First-principles data

When WNi3 (10-10) in P63/mmc, no. 194 (d_slab = 8.7 Å) is calculated with vdW-DF-cx, the vacuum work function is 4.69 eV. We ran hybrid DFT (HSE06) on Rh_Fe in FeAl2 in Fddd, no. 70 (site fraction 1/16) (remark: doubtful: it includes the strain energy of another functional's geometry) and found that its substitutional energy is -12.14 eV. We ran SCAN+rVV10 on AgCd2AlSe4 in I-42m, no. 121 (remark: doubtful) and found that its direction-averaged hole mass mh (harmonic mean) is 0.408 m_0. We ran r²SCAN+SOC on La4YCu5 in P4/mmm, no. 123 and found that its electronic DOS in a window of about ±0.2 eV centered on the Fermi energy is 0.784 states/eV per atom.